Calculated properties

DFT (r2SCAN) run on karrooite (MgTi2O5) (space group Cmcm), S substituting for O (next to 1 Mg and 3 Ti), 1 in 30 finished: substitutional energy = 4.80 eV